Q: What does MS-B86bl give for orthorhombic PtSSi (space group Pca21)?
A: The formation enthalpy is -0.65 eV atom⁻¹.

Task: estimate the TM result for cubic Mo4PtRh (space group F-43m).
Answer: formation enthalpy 0.22 eV atom⁻¹

Q: What does MACE-MPA-0 (machine-learned potential) give for Ni3AgCu2Au2 (space group R3m)?
A: The formation enthalpy is 0.12 eV atom⁻¹.

Task: estimate the PBEsol+D3(BJ) result for monoclinic Cl2O2Sr2Zn (space group C2/m) (remark: doubtful: it includes the strain energy of another functional's geometry).
Answer: formation enthalpy -2.54 eV atom⁻¹

Task: estimate the WC result for orthorhombic AgCuPdS4 (space group Imma) (remark: doubtful: it includes the strain energy of another functional's geometry).
Answer: formation enthalpy -0.15 eV atom⁻¹

Q: What does PET-OMat-S (machine-learned potential) give for Co9InSn2 (space group P4/mmm)?
A: The formation enthalpy is 0.16 eV atom⁻¹.

Q: What does MACE-MPA-0 (machine-learned potential) give for cubic FePtTaTi (space group F-43m)?
A: The formation enthalpy is -0.37 eV atom⁻¹.

Task: estimate the LAK result for hexagonal Al2GaLa2Sn (space group P-6m2) (remark: doubtful: it includes the strain energy of another functional's geometry).
Answer: formation enthalpy -0.64 eV atom⁻¹